Simulation summary

Within DFT (PBEsol), rhombohedral PbB2GeO6 in R-3, #148 (remark: without LO-TO splitting) is found to have a maximum zone-center phonon frequency (no LO-TO splitting) of 1219 cm^-1.

rhombohedral TaNbV2C3 in R3m, #160 was studied in DFT (PBEsol), where its frequency of the lowest Γ-point optical mode (negative values denote imaginary frequencies) equals 72.15 cm^-1.

YRh3Ga2 in P6/mmm was studied in hybrid DFT (HSE06), where its average volume per atom equals 16.8 Å³ per atom.

NaBO2 in Cmc21 (+3% uniaxial strain along [010]) was studied in DFT (LDA) (remark: doubtful: it relaxed to a cell whose proportions differ from the given one's by over 8%), where its total energy per atom referenced to zero strain equals 2.580 meV atom⁻¹ and its σ_uniaxial (tensile > 0) equals 2.701 GPa.